DFT results

| Compound | Space group | Method | Mean interatomic distance between chlorine and its 8 nearest neighbouring atoms [Å] |
|---|---|---|---|
| Ca4H2F2Br3Cl | Fmm2, no. 42 | r2SCAN+D3(BJ) | 3.015 |